Calculated properties

CaMg8Ga4 in I4/mmm
functional: r²SCAN
wavelength of the reflectance dip: 530 nm
reflectivity at the dip wavelength: 74 %